Simulation summary

crystal & case & functional & mean d_S-Cu to the surface prior to the kick [Å] & pre-kick Bader charge of the kicked S [e] & mean Bader charge on the bonded Cu neighbors before the kick [e] \\
\hline
pristine Cu(111) after an uptake of 1.5 S atoms nm⁻² & recoil ejection of S from the surface, S recoil perpendicular to and away from the surface, outermost site, 3 S–Cu surface bonds, cell area 0.66 nm², 0 K & r2SCAN & 2.21 & -0.60 & 0.12 \\